{"formula": "SrCoGe2", "sg": "R-3m", "xc": "r²SCAN", "mean atomic volume [Å³/atom]": 20.1}
{"formula": "TaRu6In5", "sg": "Cmmm", "xc": "r²SCAN", "DOS at the Fermi level (SOC included) [per eV per atom]": 0.60}
{"formula": "Li2(SH)(SeH)", "sg": "Pm", "xc": "HSE06", "calculated minimum direct energy gap [eV]": 4.15, "calculated band gap with SOC [eV]": 4.13}
{"formula": "C2H3N", "sg": "Cmc2_1", "xc": "r²SCAN+rVV10", "shear modulus μ [GPa]": 7.7, "Young's modulus (Y) [GPa]": 19.2, "Poisson's ratio ν": 0.24, "theoretical density [g/cc]": 1.21, "inverse volume compressibility [GPa]": 12.4, "universal anisotropy index A^U": 0.73}
{"formula": "Pt4B", "sg": "Ccce", "xc": "r²SCAN", "electronic DOS at the Fermi energy [per eV per atom]": 0.41}
{"formula": "BGO (Bi4Ge3O12)", "xc": "r²SCAN shifted to the HSE06 gap", "optical absorption edge at 10 μm⁻¹ (direct transitions only) [eV]": 5.18, "optical absorption coefficient for vertical transitions at a wavelength of 589 nm [per μm]": 0.00, "ideal solar cell efficiency η (thickness L = 0.5 μm, direct absorption) [%]": 0.0}
{"formula": "Ca2Pd3Ga5", "sg": "Ibam", "xc": "r²SCAN", "ε2^inter(0.5 eV)": 82, "ε2^inter(0.75 eV)": 54, "ε2^inter(1 eV)": 43, "ε2^inter(1.25 eV)": 31, "ε2^inter(1.5 eV)": 25, "ε2^inter(2 eV)": 13}
{"formula": "MnTi3S6", "sg": "R-3", "xc": "r²SCAN", "Mn 3d electron count per atom (filled states)": 5.3, "manganese 3d band centre (filled states only, Fermi level at zero) [eV]": -3.44, "Ti 3d electron count per atom (filled states)": 2.7, "titanium 3d band centre (filled states only, Fermi level at zero) [eV]": -3.34, "S 3p electron count per atom (filled states)": 4.7, "sulfur 3p band centre (filled states only, Fermi level at zero) [eV]": -3.94}
{"formula": "Cu2CdGeTe2S2", "sg": "C2", "xc": "r²SCAN", "electron effective mass m* parallel to the reciprocal axis a* [mₑ]": 0.094, "electron effective mass along b [mₑ]": 0.11, "electron effective mass along the c axis [mₑ]": 0.12}
{"formula": "YPt3B", "sg": "P21/m", "xc": "r²SCAN", "lightness in the CIE L*a*b* color space": 77, "redness (a*)": 1, "CIELAB yellow-blue coordinate b*": 3, "C*ab": 3}
{"formula": "Sc3Re2Si4", "sg": "C2/c", "xc": "r²SCAN", "mean atomic volume [Å³/atom]": 16.2}
{"formula": "BaCa6O(AsO4)4", "sg": "R-3m", "xc": "r²SCAN", "hole effective mass in the ab plane [mₑ]": 9.0}
{"formula": "TlBrO4", "sg": "Pnma", "xc": "HSE06", "calculated E_gap [eV]": 4.80}
{"formula": "TiPd2Pt", "sg": "P4/mmm", "xc": "r²SCAN", "bulk modulus [GPa]": 219}
{"formula": "Cs3In2Br9", "sg": "P63/mmc", "xc": "r²SCAN+rVV10", "average Bader volume per Cs atom [Å3]": 38.6, "average Bader volume per In atom [Å3]": 15.2, "average Bader volume per Br atom [Å3]": 37.8}
{"formula": "CrHfNbO6", "sg": "P4_2nm", "xc": "r²SCAN+U", "convex hull distance ΔE_hull [meV/atom]": 31, "theoretical density [g/cc]": 6.77, "ΔEf with SOC [eV per atom]": -3.104}
{"formula": "Cs3Ce2ThTe6", "sg": "C2/m", "xc": "r²SCAN+rVV10", "formation enthalpy [eV per atom]": -1.59}
{"formula": "Li4Sr3Si2N6", "sg": "C2/m", "xc": "r²SCAN", "r²SCAN bandgap excluding SOC [eV]": 2.54}
{"formula": "GaCr2Te4", "sg": "Fd-3m", "xc": "r²SCAN+rVV10", "mean atomic volume [Å³/atom]": 27.0}
{"formula": "K5Y2Si4O13F", "sg": "P21/m", "xc": "r²SCAN with spin–orbit coupling", "valence-band spin-splitting energy [meV]": 0.00, "valence-band spin-splitting coefficient α [eV Å]": 0.00, "spin-splitting energy ΔE (CB) [meV]": 0.00, "spin-splitting coefficient α for conduction electrons [eV Å]": 0.00}
{"formula": "K3AgCr2O8", "sg": "P-3m1", "xc": "r²SCAN shifted to the HSE06 gap", "optical absorption edge at 1 μm⁻¹ (direct transitions only) [eV]": 3.71, "calculated blueshift of the absorption onset from the bandgap [eV]": 0.03, "optical absorption edge at 10 μm⁻¹ (direct transitions only) [eV]": 3.77, "optical absorption coefficient for vertical transitions at a wavelength of 589 nm [per μm]": 0.00, "ideal solar cell efficiency η (thickness L = 0.5 μm, direct absorption) [%]": 0.5}
{"formula": "LaZnTl", "sg": "P6_3/mmc", "xc": "r²SCAN", "ε2^inter(3 eV)": 9.6, "ε2^inter(5 eV)": 8.8}
{"formula": "Zr2Co2Al", "sg": "P4/mbm", "xc": "r²SCAN", "average QTAIM charge of Zr [e]": 1.39, "average QTAIM charge of Co [e]": -1.37, "average QTAIM charge of Al [e]": -0.04}
{"formula": "Cr2PaSbO8", "sg": "I-4m2", "xc": "HSE06", "calculated minimum direct energy gap [eV]": 1.67, "calculated band gap with SOC [eV]": 1.53}
{"formula": "SrAu2Al3", "sg": "C2/m", "xc": "r²SCAN", "average Bader volume per Sr atom [Å3]": 20.1, "average Bader volume per Au atom [Å3]": 36.9, "average Bader volume per Al atom [Å3]": 11.4}
{"formula": "ScNiAl3", "sg": "Pnma", "xc": "r²SCAN", "resistivity–mean free path product along the worst axis [×10⁻¹⁶ Ω m²]": 42.1}
{"formula": "PbThI6", "sg": "P-31c", "xc": "HSE06", "calculated E_gap [eV]": 2.94}
{"formula": "CaAgScF6", "sg": "P4_2nm", "xc": "r²SCAN", "hole effective mass in the ab plane [mₑ]": 4.8}
{"formula": "TiWTc", "sg": "Cmcm", "xc": "r²SCAN", "average Bader volume per Ti atom [Å3]": 9.6, "average Bader volume per W atom [Å3]": 17.0, "average Bader volume per Tc atom [Å3]": 19.1}
{"formula": "Nb2CrB2", "sg": "P4/mbm", "xc": "r²SCAN", "magnitude of CQ(Cr) [MHz]": 3.95, "frequency of the uppermost Cr NQR line [MHz]": 1.97, "boron electric field gradient (Vzz) [×10²¹ V/m²]": 0.04, "ηQ(B)": 0.58, "magnitude of CQ(B) [MHz]": 0.041, "frequency of the uppermost B NQR line [MHz]": 0.022}
{"formula": "Ni2S", "sg": "C2/c", "xc": "r²SCAN", "magnitude of CQ(S) [MHz]": 6.05, "frequency of the uppermost S NQR line [MHz]": 3.07}
{"formula": "U2CoC2H", "sg": "Immm", "xc": "r²SCAN", "magnetic moment on the uranium atom [μ_B]": 1.29, "magnetic moment on the cobalt atom [μ_B]": -1.05, "magnetic moment on the carbon atom [μ_B]": -0.10}